## Ge3Si3N8 [#146], -2.4% (0001) biaxial strain
PBEsol results
mean biaxial stress (tension positive): -12.75 GPa

## PtPd [I41/amd]
r2SCAN+rVV10 results
DOS near E_F (about ±0.2 eV): 1.893 states/eV per atom
Fermi velocity averaged over the Fermi surface: 2.718 10⁵ m/s

## ZrHfS2Se2 [#164], uniaxial strain ε = +3% along [1-100]
MACE-MPA-0+D3(BJ) (machine-learned potential) results
strain-induced change in total energy: 7.515 meV atom⁻¹
uniaxial normal stress (compression negative): 3.354 GPa

## Ta2NbO6 [#164], +1.2% (0001) biaxial strain
CHGNet 0.3.0 (machine-learned potential) results
atomic volume: 10.6 A^3/atom

## AgSe3 [#123]
PBE+D4 results
calculated band gap: 0.00 eV

## Mo4TiTe6Se4 [#156]
rev-vdW-DF2 results
remark: doubtful: the average over energy may be far from the value at the Fermi level itself, and can even change the other way
DOS near E_F (about ±0.4 eV): 0.558 states/eV per atom

## SnRuBa2O6 [#225]
r2SCAN results
DOS near E_F (about ±0.2 eV): 0.464 states/eV per atom
degree of spin polarisation around E_F: -92.48 %
highest spin magnetic moment among all atomic sites: 1.484 μ_B

## Co2InSb [C2/m], -3% biaxial strain in the (100) plane
PBEsol results
atomic volume: 15.4 A^3/atom

## VTaSe4 [P-6m2], spins ferromagnetic
vdW-DF-cx results
DOS near E_F (about ±0.4 eV): 0.556 states/eV per atom
degree of spin polarisation around E_F: -9.26 %
highest spin magnetic moment among all atomic sites: 0.880 μ_B

## K6Si2O7 [#14], +1.5% (100) biaxial strain
r2SCAN results
strain-induced change in total energy: 1.753 meV atom⁻¹
mean biaxial stress (tension positive): 1.251 GPa

## Ge2SSe [#166]
SevenNet-0 (machine-learned potential) results
formation enthalpy: -0.17 eV/atom

## WNb [#65], uniaxial strain ε = +1.5% along [010]
PET-OMat-S (machine-learned potential) results
lowest zone-centre optic mode frequency (negative when imaginary): 157.9 cm⁻¹